DFT results

With DFT (PBE), we obtain for Ti$_2$Ni$_2$GeSi$_3$ (Pm) (+2% uniaxial strain along [100]) a volume per atom of 14.2 Å³/atom.

Calculations on IrPdNi2Si4 (#6) (biaxially strained by +1% in the (010) plane) with DFT (PBEsol) yield a calculated electronic band gap of 0.00 eV.

Calculations on an ultrathin sheet of Sb$_2$SSeI$_2$ (-1.5% biaxial strain in its plane) with r2SCAN+D3(BJ) (remark: doubtful) yield a direction-averaged hole mass m$_h$ (harmonic mean) of 0.926 m_0.

Calculations on HfO$_2$ (hafnium(IV) oxide) (Pca2$_1$) with DFT (PBEsol) yield a ΔE$_f$ of -3.65 eV per atom. In experiments on HfO2 (phase not stated), the formation enthalpy is -1145 kJ/mol (298 K).

Calculations on YTaO4 (P21) (+2.4% biaxial strain in the (001) plane) with DFT (PBE) yield a calculated electronic band gap of 3.09 eV. When unstrained YTaO4 (phase not stated) is measured, the optical gap is 5.2 eV (luminescence excitation spectrum).

Calculations on LiCa$_2$GaO$_4$ (P4/mmm) with PW91 yield a DOS near E$_F$ (about ±0.2 eV) of 0.207 states/eV per atom.

With DFT (PBE), we obtain for AgVO$_3$ (silver vanadium trioxide) (Fd$\bar{3}$m) a Poisson's ratio ν$_H$ in the Hill approximation of 0.398, a longitudinal acoustic velocity (polycrystalline average) of 5.759 km/s, a speed of sound (shear waves, polycrystal) of 2.370 km/s and a θ$_D$ from the mean sound velocity of 345.2 K.

Calculations on TaAs (tantalum monoarsenide) (I4$_1$md) (-1% biaxial strain in the (001) plane) with MACE-MPA-0 (machine-learned potential) yield a min. optical phonon freq. at Γ (imag. as negative) of 115.1 1/cm.

Calculations on Hf$_2$GeO$_3$ (P$\bar{6}$m2) with PW91 yield a DOS near E$_F$ (about ±0.2 eV) of 0.601 states/eV per atom.

Calculations on In$_3$Al$_3$PAs$_5$ (P3m1) with r2SCAN meta-GGA yield an incompressibility of 68 GPa.

Calculations on Bi2AlFeO6 (R3) (-3% uniaxial strain along [0001]) with DFT (PBEsol) (remark: not the ground state) yield a total magnetic moment per atom of 0.50 μ_B/atom.

Calculations on Fe$_2$PtPd (P4/mmm) (-3% biaxial strain in the (100) plane, other dimensions held) with DFT (PBE) yield a DOS near E$_F$ (about ±0.2 eV) of 0.590 states/eV per atom, a ⟨v$_F$⟩ of 4.373 10⁵ m/s, a spin polarization near the Fermi level of -37.47 %, a largest local magnetic moment (spin contribution) of 2.835 Bohr magnetons, a strain-induced change in total energy of 34.98 meV atom⁻¹ and an average in-plane stress (σ$_{xx}$ + σ$_{yy}$)/2 (tensile > 0) of -14.70 GPa.

Calculations on Ga2AlPAs2 (Imm2) (+1% biaxial strain in the (001) plane) with RPBE yield a volume per atom of 23.7 Å³/atom.

With DFT (PBEsol), we obtain for HfZr$_2$O$_6$ (Immm) (at 4 GPa) (remark: doubtful) a direction-averaged hole mass m$_h$ (harmonic mean) of 0.697 m_0.

With DFT (PBE), we obtain for a sheet of Sn3V2O8 an average electron effective mass of 1.29 m_0.

With DFT (PBEsol), we obtain for TiCo2Ni (P4/mmm) (+0.8% biaxial strain in the (100) plane) a c of 3.567 angstrom, a mass density of 8.306 g/cm^3, a mean NN distance of 2.504 angstrom, a minimum first-shell coordination distance d$_{min}$ of Co of 2.504 angstrom, a maximum first-shell bond length around cobalt of 2.526 angstrom and a perpendicular strain ε$_⊥$ along the (100) normal of -0.902 %.